First-principles data

Formula  Symmetry  Functional  Mean nearest-neighbour (NN) distance of silicon for a coordination number of 5 [Å]  Mean nearest-neighbour (NN) distance of germanium for a coordination number of 5 [Å]
Ba2Mg2Au2Si3Ge  C2  DFT (r2SCAN)  2.636  2.742